Simulation summary

Cl_O defect in a-Ga-Zn-O (Ga/Zn = 1/2), on the site of a host O formerly bound to Zn (1.90 Å), Zn (1.92 Å), Zn (1.95 Å) and Zn (2.04 Å) / HSE06 (relaxed in HSE06) (remark: a learned potential made the glass; not checked against measurements; one site in one model; may include the glass's own relaxation; includes a lasting rearrangement of the glass) / Fermi level, counted upwards from the conduction band minimum, at which the ion takes two electrons and parts into a neutral O vacancy and a distant ion (charge +1): -0.35 eV
O-site F dopant in low-density a-InGaZnO₄ (5.24 g/cc), O site, d(O–Zn) = 2.02, 2.04 Å and d(O–In) = 2.22, 2.23 Å in the pristine structure / DD-PBE0 (remark: a learned potential made the glass; not checked against measurements; one site in one model) / Fermi level, counted upwards from the conduction band minimum, at which the ion takes two electrons and parts into a neutral O vacancy and a distant ion (charge +1): 0.16 eV